Simulation summary

1. alpha-cristobalite SiO2 (101) surface carrying 4.9 × 10¹⁴ single silanols/cm², band of the bend of OH bonded to Si (mixed with the Si-O stretch of OH bonded to Si; motion of the slab's own bonds; the 2nd highest in wavenumber of 3 such; one mode per cell) at the reacting site before the step Ge-O-H* + Hf(NMe2)4 → Ge-O-Hf(NMe2)3* + HNMe2 (earlier: GeCl4 binds at O-H and loses Cl as HCl, then H2O replaces the grafted group's Cl with OH, releasing HCl (three times)), 1.6 nm² cell: rev-vdW-DF2 (remark: not checked against measurements) infrared intensity (per cell, field normal to the surface) 0.4 km/mol